Calculated properties

Compound & Case & Method & Remark & Common logarithm of the reaction probability per surface collision from the gas phase at 300 °C, layer blocking not included \\
\hline
dissociation of adsorbed H2O2 into 2 adsorbed OH on Ir(111) with 2.9 preadsorbed CH2CHCH2 per nm² & periodic surface cell of 1.03 square nanometres & harmonic transition-state theory on r2SCAN+rVV10//rev-vdW-DF2 & the same calculation in rev-vdW-DF2 missed its lab check on clean surfaces' barriers; any barrier to entering the layer is left out & 0.0 \\